Simulation summary

compound, space group, system, theory, remark, result
(1 0 0)-oriented Cd3S4Se2Zn3 surface, C2, 12.1 Å slab, LDA, doubtful: it includes the strain energy of another functional's geometry, γ_surf 0.48 J/m2
BiCl4SeTe, P-1, -, HSE06+D3, -, cell volume per atom 32.9 Å³ per atom
Al6As4PSb, Pm, "tellurium substituting for antimony (Te_Sb), 1 in every 4 substituted", HSE06, -, computed max. energy gap near EF 1.659 eV; computed electronic gap between occupied and empty levels 0.000 eV
(1 0 0)-oriented copper germanium sulfide surface, Imm2, 7.5 Å slab, r²SCAN, -, ionization energy 5.30 eV
(1 0 0)-oriented Fe8Pt surface, I4/mmm, 12.8 Å slab, vdW-DF2, -, magnetic moment 2.16 μB per atom
Hf2Sc8Zr, P-1, "niobium substituting for scandium (Nb_Sc) (next to 2 Hf, 9 Sc and 1 Zr), 1 in every 24 substituted", SOGGA11, doubtful: it includes the strain energy of another functional's geometry, substitution energy 0.44 eV
(1 0 0)-oriented BaMnP surface, P4/nmm, 5.7 Å slab, PBEsol+DMFT, -, highest long-lived on-site d-electron moment in the paramagnetic (PM) phase 2.589 μB; largest instantaneous d-electron local moment 2.964 μB
BaSn2Te3, C2/c, "(010) surface, 9.9 Å film", HSE06, -, electron affinity χ 3.15 eV
AgLiMoO4, I-4, -, TM, doubtful: it includes the strain energy of another functional's geometry, ΔHf -1.59 eV atom⁻¹
(0 1 0)-oriented GeSi5 surface, P2_1/m, H-terminated 3.9 Å slab, mBEEF, -, ionization energy 5.55 eV
Sc4ZrRu5, P4/mmm, "(101) surface, 12.5 Å film", r²SCAN, -, density of electronic states g(E) within roughly 0.2 eV on either side of the Fermi level 0.767 states/eV per atom
(1 0 0)-oriented double perovskite CuIrO6Sr2 surface, -, 10.6 Å slab, PBEsol, not the ground state, magnetic moment 0.19 μB per atom
BaAuGe, P63/mmc, "Rb substituting for Ba, 5.56% Rb", r2SCAN+SOC, -, density of electronic states g(E) within roughly 0.4 eV on either side of the Fermi level 0.655 states/eV per atom
NaTi7Al4N4, P-3m1, middle pair, HSE06, doubtful: it includes the strain energy of another functional's geometry, pair interaction energy E_int (negative values indicate attraction) 0.522 eV
(0 1 0)-oriented NbPdSi surface, Pnma, 7.5 Å slab, HSE06, -, work function Φ 4.33 eV
Sc2S3, C2/c, "(010) surface, 21.7 Å film", HSE06, -, mean NN distance 2.501 Å; vertical distance between the film's topmost and bottommost nuclei 20.07 Å; smallest interatomic separation 2.399 Å